Calculated properties

electron-impact dissociative attachment of TiI₄ gas forming TiI₃ and I⁻ by CCSD(T)//ωB97X-D3(BJ) (remark: not checked against measurements; some of this molecule's thresholds have a large triples correction) -> thermochemical threshold energy at 0 K -0.32 eV
gas-phase dissociative ionization e⁻ + pyridine → C5H4N⁺ (SMILES [c]1ccncc1) + H + 2 e⁻ by PBE0-D3(BJ)//ωB97X-D3(BJ) -> thermochemical threshold energy at 0 K 13.11 eV
gas-phase ion-pair formation e⁻ + Ag(PMe3) → Ag⁻ + PMe3⁺ + e⁻ by PBE0-D3(BJ)//ωB97X-D3(BJ) (remark: not checked against measurements) -> thermochemical threshold energy at 0 K 6.99 eV
gas-phase dipolar dissociation e⁻ + P(NH₂) → P⁺ + NH₂⁻ + e⁻ by r2SCAN-D4//ωB97X-D3(BJ) (remark: not checked against measurements; a ground state's spin is unsure) -> thermochemical threshold energy at 0 K 13.19 eV
electron-impact dissociative attachment of SeCl(SH) gas forming Se(SH) and Cl⁻ by B2GP-PLYP-D3(BJ)//ωB97X-D3(BJ) (remark: not checked against measurements) -> thermochemical threshold energy at 0 K -1.20 eV
the gas-phase ion-pair formation e⁻ + MoO2Cl2(OMe2) → MoOCl2(OMe2)⁺ + O⁻ + e⁻ by r2SCAN-D4//ωB97X-D3(BJ) (remark: not checked against measurements) -> thermochemical threshold energy at 0 K 11.73 eV
gas-phase dissociative ionization e⁻ + SnF4(PMe3) → SnF3(PMe3) + F⁺ + 2 e⁻ by PBE0-D3(BJ)//ωB97X-D3(BJ) (remark: not checked against measurements) -> thermochemical threshold energy at 0 K 22.16 eV
the gas-phase dissociative ionization e⁻ + (CF3)2C=CH2 → CF3CCH2 + CF3⁺ + 2 e⁻, parent molecule: hexafluoroisobutene by ωB97M-V//ωB97X-D3(BJ) -> thermochemical threshold energy at 0 K 13.52 eV
gas-phase ion-pair formation e⁻ + TiCp(NMe2) → TiCp⁺ + NMe2⁻ + e⁻ by r2SCAN-D4//ωB97X-D3(BJ) (remark: not checked against measurements) -> thermochemical threshold energy at 0 K 8.73 eV
I-loss channel forming TaI₃⁻ in DEA to gaseous TaI₄ by r2SCAN-D4//ωB97X-D3(BJ) (remark: not checked against measurements) -> thermochemical threshold energy at 0 K 1.26 eV
gas-phase dissociative ionization e⁻ + PH2(NEtMe) → PH(NEtMe) + H⁺ + 2 e⁻ by B2GP-PLYP-D3(BJ)//ωB97X-D3(BJ) (remark: not checked against measurements) -> thermochemical threshold energy at 0 K 16.60 eV
gas-phase ion-pair formation e⁻ + AlMe2Cl → AlMeCl⁺ + CH3⁻ + e⁻ by CCSD(T)//ωB97X-D3(BJ) (remark: not checked against measurements) -> thermochemical threshold energy at 0 K 10.44 eV
the gas-phase dissociative electron attachment e⁻ + MeN=CH2 → CH2NCH2⁻ + H, parent molecule: N-methylmethanimine by r2SCAN-D4//ωB97X-D3(BJ) (remark: not checked against measurements) -> thermochemical threshold energy at 0 K 2.94 eV
dissociative electron attachment to gas-phase MoCl(NH₂) producing MoCl⁻ and NH₂ by B2GP-PLYP-D3(BJ)//ωB97X-D3(BJ) (remark: not checked against measurements; a ground state's spin is unsure) -> thermochemical threshold energy at 0 K 2.35 eV
dissociative electron attachment to gas-phase Ga(PH₃) giving Ga⁻ + PH₃ by PBE0-D3(BJ)//ωB97X-D3(BJ) (remark: not checked against measurements; an atom's spin-orbit lowering may be too small) -> thermochemical threshold energy at 0 K 0.00 eV
gas-phase reaction e + SnCl₃(OH) → OH⁺ + SnCl₃ + 2e by PBE0-D3(BJ)//ωB97X-D3(BJ) (remark: not checked against measurements) -> thermochemical threshold energy at 0 K 16.39 eV